Computed values

Crystal  Space group  System  Functional  Remark  Result
the gas-phase oxidative addition Ir(CH2CHCH2)(CO)2 + CH3CH2I → Ir(CH2CHCH2)(C2H5)I(CO)2  -  -  transition-state theory with Eckart tunneling on ωB97M-V//ωB97X-D3(BJ)  this method missed its lab check on rates; may be far slower at low pressure; backside and radical paths weren't searched  base-10 logarithm of the limiting high-pressure rate constant k_∞ in cm³ molecule⁻¹ s⁻¹ at 100 °C -35.2; base-10 logarithm of the limiting high-pressure rate constant k_∞ in cm³ molecule⁻¹ s⁻¹ at 200 °C -31.0; base-10 logarithm of the limiting high-pressure rate constant k_∞ in cm³ molecule⁻¹ s⁻¹ at 300 °C -28.2; base-10 logarithm of the limiting high-pressure rate constant k_∞ in cm³ molecule⁻¹ s⁻¹ at 400 °C -26.3
bare Si(001)-(2×1) surface, biaxial strain −3.0%  -  neutral S atom on Si's site, surface supercell of 2.22 nm²  r²SCAN+rVV10  includes a rearrangement of the surface  mean S–host bond length at a layer-4 site under a dimer row 2.18 Å
acac loss from adsorbed Zn(C2H5)(acac), giving Zn(C2H5)* + acac*, on Pt(111)  -  acac: acetylacetonate  optB88-vdW//rev-vdW-DF2  this method puts whole depositions too far uphill; a bond is so stretched that an adsorbate may be little more than its pieces; a pose with a barely broken bond is lower  energy change of the surface reaction, each species adsorbed on its own 0.51 eV
hexagonal ruthenium  P6_3/mmc  Si_Ru-O_i pair, 96-site supercell, pair distance 1.67 Å, no shared host neighbors, O coordinated to 3 Ru  DFT-r2SCAN  not checked against measurements  binding energy (positive for attraction) 1.323 eV